DFT results

At the r²SCAN on HSE06 geometries level, Mo on In's site next to interstitial O in bixbyite In2O3 [Ia-3] (charge 0, spin 1/2, on the In site with 6 O at a mean 2.19 Å, about C1 symmetry, nucleus: In with 7 O at 2.14 to 2.30 Å, 3.52 Å from the atom with the most spin) shows an e²Qq/h of ¹¹⁵In of 125 MHz and a Voronoi atomic spin population ρ of 0.006 electrons.